Calculated properties

## α-quartz SiO$_{2}$, Ge-B pair (GeSi–BSi), spin state with total moment 1 μB for defect charge -2 and 0 μB for defect charge -3, metastable form of the defect at charge -3
r²SCAN results
remark: one charge is never the lowest (negative U); the pair isn't bound at some charges; an unsure charge correction; one vibration describes it poorly; such values missed their lab check
Huang–Rhys factor for lattice relaxation after the charge-state change -3 → -2, evaluated in charge state -2: 42
ħΩ (charge -2, -2/-3 configuration coordinate): 38 meV
Huang–Rhys factor for lattice relaxation after the charge-state change -2 → -3, evaluated in charge state -3: 32
ħΩ (charge -3, -2/-3 configuration coordinate): 62 meV
emission bandwidth at 0 K for hole capture by a center of charge -3: 0.57 eV

## w-AlN, O interstitial defect (O$_\text{i}$), spin state with total moment 1 μB for defect charge -1 and 0 μB for defect charge -2, metastable form of the defect at charge -2
DD-r2SCAN results
remark: one charge is never the lowest (negative U); one vibration describes it poorly; such values missed their lab check
Huang–Rhys factor for lattice relaxation after the charge-state change -2 → -1, evaluated in charge state -1: 36
ħΩ (charge -1, -1/-2 configuration coordinate): 43 meV
Huang–Rhys factor for lattice relaxation after the charge-state change -1 → -2, evaluated in charge state -2: 38
ħΩ (charge -2, -1/-2 configuration coordinate): 47 meV
emission linewidth at 0 K for electron capture by the -1 charge state: 0.64 eV
emission bandwidth at 0 K for hole capture by a center of charge -2: 0.49 eV